Calculated properties

Q: What does HSE06 on r²SCAN geometries give for an O atom (bonded to 2 Ga and 1 Zn; 2.72 Å from the defect) at an O vacancy holding one H (charge -1; as H on metal; the missing O was bonded to 2 Ga and 1 Zn; nearest metals Ga at 1.9 Å, Zn at 2.5 Å, Ga at 2.9 Å, Ga at 3.1 Å and In at 3.6 Å) in non-crystalline InGaZnO₄ (remark: such values missed their lab check; a learned potential made the glass; metals trap two of the electrons, and in HSE06 such forms are almost never as stable as charge +1; includes a lasting rearrangement of the glass)?
A: The oxygen-17 quadrupolar coupling C_Q is 6.23 MHz.

Q: What does rev-vdW-DF2 give for the TaN(101̄1) surface reaction Ta(CH₃O)₃(NH₃)* → Ta(CH₃O)₃(NH₂)* + H* (ε phase, N-terminated slab) (remark: this method missed its lab check)?
A: The forward activation barrier from the adsorbed reactant is 0.44 eV.

Task: estimate the r²SCAN ΔSCF on HSE06 geometries result for an O atom (bonded to 4 Al at 1.77 to 2.11 Å; 4.1 Å from the defect's centre; 4.5 Å into the amorphous Al2O3 from the interface) at an O vacancy (charge +2; 0.4 Å into the amorphous Al2O3 from the interface) in a stack of amorphous InGaZnO₄ capped with amorphous Al₂O₃ (remark: atoms' shifts narrowly missed their lab check; one small model of the interface; includes a wider rearrangement of the stack; atoms move off their sites; the band offset between the layers probably has the wrong sign).
Answer: O 1s chemical shift from the average binding energy in the bulk-like region of the amorphous InGaZnO₄ in the absence of the defect 1.37 eV

Q: What does r2SCAN give for a Ga dangling bond (backed by two As and one O) with added F near the interface of Al2O3 on cation-terminated In0.5Ga0.5As(001) (0.4 Å into the In0.5Ga0.5As from interface 1, the upper cation-terminated (001) face of In0.5Ga0.5As against Al2O3) (remark: one site in one model; the site was built around H, so may be tight; a lower structure may be missing; not checked against measurements)?
A: The binding energy Eb referenced to an isolated F atom, positive for a bound state, with the defect charge unchanged at 0 is 5.41 eV, the energy gain upon attaching an isolated fluorine atom with the electron chemical potential at the VBM of In₀.₅Ga₀.₅As is 4.85 eV, the F binding energy Eb (free-atom reference, positive if bound, EF at In₀.₅Ga₀.₅As midgap) is 4.95 eV and the energy released on binding a free F atom with the Fermi level at the bottom of the In₀.₅Ga₀.₅As conduction band is 5.05 eV.